According to vdW-DF-cx, Rb3Bi2 in C2/c has a density of states N(E) averaged over approximately EF ± 0.2 eV of 0.963 states/eV per atom.

At the DFT-LDA level, cubic CoMo2 in Fm-3m, cubic (at 2.5 GPa) (remark: not the ground state) shows a density of states N(E) averaged over approximately EF ± 0.2 eV of 1.356 states/eV per atom and an average electron speed at the Fermi level of 3.266 10⁵ m/s.

According to SCAN, hexagonal AlC2GeTa4 in P-6m2, hexagonal has a density of states N(E) averaged over approximately EF ± 0.2 eV of 0.332 states/eV per atom.

According to AM05, LiWO2 in R-3m has a density of states N(E) averaged over approximately EF ± 0.2 eV of 0.216 states/eV per atom and an average electron speed at the Fermi level of 7.396 10⁵ m/s.

At the vdW-DF2 level, rock-salt HfC in Fm-3m (+3.38% shear strain between [001] and [110]) shows a density of states N(E) averaged over approximately EF ± 0.2 eV of 0.144 states/eV per atom, an energy relative to the unstrained structure of 7.748 meV atom⁻¹ and a shearing stress of 5.515 GPa.

At the DFT (PBE) level, trigonal AuPd3Sn2 in P-3m1, trigonal (-2% uniaxial strain along [1-100]) shows a density of states N(E) averaged over approximately EF ± 0.2 eV of 0.337 states/eV per atom.

At the DFT (PBE) level, trigonal CN3V4 in P3m1, trigonal (-1.5% uniaxial strain along [11-20]) shows a density of states N(E) averaged over approximately EF ± 0.2 eV of 0.732 states/eV per atom, an energy relative to the unstrained structure of 0.869 meV atom⁻¹ and an axial stress under uniaxial loading (tensile positive) of -1.793 GPa.

According to DFT (PBEsol), tetragonal GeNi6Si in P4/mmm, tetragonal (-1% biaxial strain in the (001) plane) (remark: doubtful) has a density of states N(E) averaged over approximately EF ± 0.2 eV of 0.456 states/eV per atom.